First-principles data

According to r2SCAN meta-GGA, ordered W0.5Mo0.5Rh in Pmm2 has a volume of 15 Å³ per atom.

According to r2SCAN meta-GGA, Mg5Ga3 in Cmmm has a mean Bader basin volume (Mg) of 7.7 Å³ and a mean Bader basin volume (Ga) of 38.9 Å³.

At the r2SCAN+rVV10 level, Ba2PdS3 in Immm shows an elastic constant (C44) of 20.9 GPa, an elastic constant (C55) of 18.3 GPa and an elastic constant (C66) of 32.9 GPa.

According to r2SCAN meta-GGA, Sc2CoB6 in Pbam has a magnetisation of 0.16 T and a spin polarisation at Fermi level of 44 %.

According to r2SCAN meta-GGA, MgFeRh4Ga2 in P4/mmm has a permittivity at 633 nm (ε1) of 7.0 and a permittivity at 633 nm (ε2) of 25.

According to r2SCAN meta-GGA, Ag3TiS4 in I-42m has a plasma frequency of 1.60 eV, a rms Fermi velocity of 1.72 ×10⁵ m/s, a resistivity times mean free path of 34.6 ×10⁻¹⁶ Ω m², a lowest plasma frequency of 1.07 eV, a highest plasma frequency of 1.80 eV and a resistivity times mean free path along best axis of 27.8 ×10⁻¹⁶ Ω m².

At the r2SCAN meta-GGA level, MgAg2Zn6 in Immm shows a permittivity at 633 nm (ε1) of -15 and a permittivity at 633 nm (ε2) of 20.

According to r2SCAN meta-GGA, the 193Ir Mössbauer spectrum of NaMgIrH4 in P2_1/m has an isomer shift against Ir metal (Ir) of -0.03 mm/s.

According to r2SCAN meta-GGA, BaBi2S4 in Cmcm has a r2SCAN gap without the coupling of 1.20 eV.

At the r2SCAN+rVV10 level, C6H18B3Cl6N3Si3 in R3c shows a hole mass (along c) of 11 m_e.

At the r2SCAN meta-GGA level, Hf4Mn2In5 in P2/m shows a resistivity times mean free path along worst axis of 39.1 ×10⁻¹⁶ Ω m² and a spin polarisation of current of 11 %.

According to r2SCAN+rVV10, Y8Pt3Te4S in R-3m has a volume of 27 Å³ per atom.

At the r2SCAN meta-GGA level, NiRu2 in Cmcm shows a states at the Fermi level per eV per atom of its element (Ni 3d) of 1.03 and a states at the Fermi level per eV per atom of its element (Ru 4d) of 1.07.

At the r2SCAN meta-GGA level, Sc4RuPt3 in P4/mmm shows a bulk modulus of 152 GPa.

According to r2SCAN meta-GGA, SrAu3Al4 in P4/mmm has a bulk modulus of 90 GPa.

According to r2SCAN+U, K2CuP2O7 in P-42_1m has a nearest neighbours (P–O) of 1.49 Å, a nearest neighbours (Cu–O) of 1.93 Å and a nearest neighbours (K–O) of 2.68 Å.

At the r2SCAN meta-GGA level, Y2ScPd in P4/mmm shows an absorption of a small sphere in water (400 to 700 nm) of 27 μm²/μm³ and an absorption of a small sphere in water (700 to 1350 nm) of 5.7 μm²/μm³.

According to r2SCAN meta-GGA, Pd2PtAg in Cmmm has an absorption of a small sphere in water (400 to 700 nm) of 19 μm²/μm³ and an absorption of a small sphere in water (700 to 1350 nm) of 3.2 μm²/μm³.

At the r2SCAN meta-GGA level, La3OsO8 in P-1 shows a cohesive energy with spin-orbit coupling of 6.33 eV/atom.

At the r2SCAN+U level, MnInF3 in Ama2 shows a calculated least direct gap of 2.78 eV.

According to r2SCAN meta-GGA, Y6SnAs3S2 in C2/m has a plasma frequency of 3.20 eV, a rms Fermi velocity of 6.52 ×10⁵ m/s, a resistivity times mean free path of 32.8 ×10⁻¹⁶ Ω m², a lowest plasma frequency of 2.87 eV, a highest plasma frequency of 3.56 eV and a resistivity times mean free path along best axis of 26.2 ×10⁻¹⁶ Ω m².

At the r2SCAN meta-GGA level, V3MnRu4 in R-3m shows a largest spin moment within a sphere of 3.76 μB.

At the r2SCAN meta-GGA level, FePd5Au4 in P4/mmm shows a plasma frequency of 5.42 eV, a rms Fermi velocity of 6.09 ×10⁵ m/s, a resistivity times mean free path of 11.3 ×10⁻¹⁶ Ω m², a lowest plasma frequency of 4.16 eV, a highest plasma frequency of 5.95 eV and a resistivity times mean free path along best axis of 9.02 ×10⁻¹⁶ Ω m².

According to r2SCAN meta-GGA, La6AuSn2 in P-62m has a net moment of 0.3 μB per atom.